First-principles data

- RbB$_{3}$S$_{5}$ (No. 1), in the KB$_{3}$S$_{5}$ lattice: r2SCAN electron effective mass m* 1.01 m0
- SiClF$_{3}$ (chlorotrifluorosilane) (No. 36), at 3 gigapascals: PBEsol+D3(BJ) electron effective mass m* 0.53 m0
- WRhNi$_{2}$ (No. 139), (100) plane strained biaxially by -1.5%: HSE06 mean Fermi velocity ⟨v$_{F}$⟩ 4.849 10⁵ m/s
- Pd$_{8}$Ag$_{3}$ (No. 12): r2SCAN electronic density of states near the Fermi level (within about 0.4 eV) 1.189 states/eV per atom
- TaMnPtRh (I-4m2): PBEsol density 15.43 g/cm³, ⟨d$_{NN}$⟩ 2.725 angstrom, lattice parameter a 3.869 angstrom, c-axis lattice parameter 7.676 angstrom, Pt-site bond length averaged over the 12 nearest neighbours 2.729 angstrom
- SnReS2Se2 (Pm), at 4 GPa: r2SCAN+SOC electronic density of states near the Fermi level (within about 0.2 eV) 0.575 states/eV per atom
- Y$_{2}$ScBiS$_{6}$ (No. 12): SevenNet-0 (machine-learned potential) formation enthalpy -1.6 eV/atom
- Pb$_{2}$HgS$_{2}$Te (No. 8): r2SCAN formation enthalpy -0.4 eV/atom